Heusler ZrAu2In (Fm-3m)
functional: SCAN+rVV10
N(E) within ~0.4 eV of E_F: 0.316 states/eV per atom

Ga5AlAs5Sb (Pm), neutral oxygen interstitial defect, supercell size: 24 atoms, reference: pure elements
functional: LDA
remark: doubtful: it includes the strain energy of another functional's geometry
defect formation enthalpy ΔH_f: -2.26 eV